DFT results

When Ti2TaNbRu4 intermetallic (P4/mmm) (1/1 SL) is calculated with DFT (PBEsol), the mean atomic volume is 15 Å³/atom.

We ran PET-OMAD-S+D3(BJ) (machine-learned potential) on a nanosheet of WSTe and found that its E_form is -0.3 eV per atom.

We ran DFT-LDA on a nanosheet of SrPbPI (two monolayers in the same orientation, lead above strontium) and found that its adhesion energy between the two layers is 0.193 J m-2.

We ran DFT (PBEsol) on copper tantalum niobium oxide (Cu2TaNbO6) (R-3) (1/1 SL) and found that its calculated bandgap energy is 0.4 eV.

We ran DFT (PBEsol) on TiNbCo2Pt2Al2 (Pmmm) (2/2 SL) and found that its mean atomic volume is 14 Å³/atom.

We ran r2SCAN+D3(BJ) on a nanosheet of SnSTe (remark: doubtful) and found that its work function Φ is 5.7 eV.

We ran PBE0@PBE on a nanosheet of BiSbSe2Te (two monolayers in the same orientation, selenium above tellurium) and found that its CBM depth below vacuum is 4.3 eV.

When ZnMnSeS (P3m1) (2/2 SL) is calculated with DFT (PBE), the maximum site-projected spin moment is 4.357 μ_B.

When scandium niobate (ScNbO4) (Cmmm) is calculated with MACE-MPA-0 (machine-learned potential), the mean atomic volume is 12 Å³/atom.

When SnPbSSe (Pm) (2/2 SL) is calculated with LDA (VWN), the calculated bandgap energy is 0.1 eV.

We ran SCAN on a nanosheet of lead iodide (PbI2) (remark: doubtful: it includes the strain energy of another functional's geometry) and found that its E_form is -0.8 eV per atom.

We ran optB88-vdW on tantalum niobium molybdenum sulfide (TaNbMo2S8) (Pm) (1/1 SL) and found that its electronic density of states near the Fermi level (within about 0.4 eV) is 0.521 states/eV per atom.

We ran RPBE on Ga2AlBP4 (Pm) and found that its mean atomic volume is 19 Å³/atom.

When calcium lead chloride (CaPbCl4) (R-3m) (1/1 SL) is calculated with DFT (PBE), the calculated bandgap energy is 4.1 eV.

We ran PET-OMAD-S (machine-learned potential) on NbWRe2P4 (Pmm2) (1 + 1 superlattice) and found that its E_form is -0.5 eV per atom.

When a nanosheet of indium gallium oxide (InGaO2) (bilayer, 180° twist, O above a hollow site) is calculated with HSE03 (remark: doubtful: differences from other cells or methods may come from unequal k-meshes, smearings or other settings), the calculated minimum direct band gap is 1.364 eV.

When a nanosheet of cadmium chloride (CdCl2) (two monolayers in the same orientation, chlorine above cadmium) is calculated with PET-OMAD-S+D3(BJ) (machine-learned potential), the adhesion energy between the two layers is 0.262 J m-2.

When scandium tantalum aluminum arsenide (ScTaAlAs) (Pm) is calculated with PET-MAD-S 1.6 (machine-learned potential), the mean atomic volume is 17 Å³/atom.

When Al2AsP (P3m1) (2/2 SL) is calculated with DFT (PBEsol), the mean atomic volume is 22 Å³/atom.

When a sheet of Bi2Te2Se (two layers, parallel, Te over Se) is calculated with HSE06 hybrid DFT, the CBM depth below vacuum is 4.5 eV.

We ran MACE-MPA-0 (machine-learned potential) on niobium molybdenum nitride (NbMoN2) (P-3m1) and found that its mean atomic volume is 10 Å³/atom.

When B2 MgLi (Pm-3m) is calculated with MS2, the electronic density of states near the Fermi level (within about 0.4 eV) is 0.399 states/eV per atom.

We ran PET-OMAD-S (machine-learned potential) on Al2Ga2P2AsSb (Cm) (2 + 2 superlattice) and found that its B_0 is 67 GPa.

We ran DFT (PBE) on Sn2SSe (P4/mmm) and found that its mean atomic volume is 26 Å³/atom.